DFT results

| Crystal | Space group | Case | Functional | Remark | Result | experiment |
|---|---|---|---|---|---|---|
| SnCa<sub>2</sub>S<sub>4</sub> | No. 40 | neutral Sn-on-Ca antisite (5-fold site), supercell of 28 atoms | DD-r²SCANH+SOC | - | calculated widest gap in the density of states around E<sub>F</sub> 3.452 eV; calculated E<sub>gap</sub> (HOMO-LUMO) 3.452 eV | undoped SnCa2S4 (orthorhombic): band gap 2.32 eV |
| CrRh2 | P63/mmc | (10-10) surface, 6.9 Å film | GGA-PBEsol | doubtful | N(E) within ~0.2 eV of E<sub>F</sub> 1.171 states/eV per atom; near-E<sub>F</sub> spin polarization 2.59 %; largest on-site spin moment 2.037 Bohr magnetons | - |